- amorphous indium gallium zinc oxide with an atomic ratio of In:Ga:Zn = 1:2:1, Ga atom (neighbours O at 1.82, 1.82, 1.85 and 1.86 Å; nearest metal Zn at 2.89 Å), quenched, defect-free, sample ID 8: r²SCAN (remark: not checked against measurements; a learned potential made the glass) Ga 1s BE shift (initial state only) vs. mean Ga BE of the defect-free film -0.30 eV
- Hf(MeCp)2Me(OMe) adsorbed on bare Ru(0001), coverage 0.63 per nm², intact: vdW-DF2 (remark: the same calculation in r2SCAN+rVV10 missed its lab check; partly dissociated, with a bond stretched by over 18%; at best metastable, as a reacted form is lower in r2SCAN+rVV10) binding energy to the surface (negative if bound) -0.50 eV